First-principles data

| Crystal | Symmetry | Case | Method | Remark | Result | lab value |
|---|---|---|---|---|---|---|
| CGeSi<sub>2</sub> (100) | Pmn2<sub>1</sub>, No. 31 | 6.7 Å thick film | PBE | - | ionization energy 4.96 eV | - |
| gallium monoarsenide | - | Te-on-As substitution, sublattice concentration 1/16 | PBEsol | - | theoretical width of the largest electronic gap close to E<sub>F</sub> 0.265 eV; theoretical HOMO-LUMO energy gap ΔE<sub>HL</sub> 0.000 eV | undoped GaAs (sphalerite, F-43m): band gap = 1.43 eV (at Γ) |
| Cu<sub>3</sub>Li (100) | I4/mmm, No. 139 | 9.1 Å thick film | WC | doubtful | DOS near E<sub>F</sub> (about ±0.2 eV) 0.276 states/eV per atom | - |
| Br<sub>3</sub>PSc<sub>2</sub> | P4/mmm, No. 123 | neutral Br vacancy (4-fold site), 24-atom supercell, referenced to the pure elements | PBEsol | doubtful: it includes the strain energy of another functional's geometry | formation enthalpy 3.96 eV | - |
| AlAs<sub>2</sub>In<sub>2</sub>Sb (010) | Imm2, No. 44 | 4.3 Å thick film | LDA | - | ionization energy 4.93 eV | - |
| ordered Hg<sub>0.5</sub>Zn<sub>0.5</sub>S | R3m, No. 160 | neutral O interstitial, 28-atom supercell, referenced to the pure elements | r2SCAN | - | formation enthalpy -0.29 eV | - |
| w-boron nitride (10-10) | P6<sub>3</sub>mc, No. 186 | 13.2 Å thick film | PBEsol | - | surface energy σ 2.30 J m-2 | - |
| tiemannite (mercury(II) selenide) | - | (110) surface, 13.0 Å thick film | PBEsol | - | surface energy σ 0.20 J m-2 | - |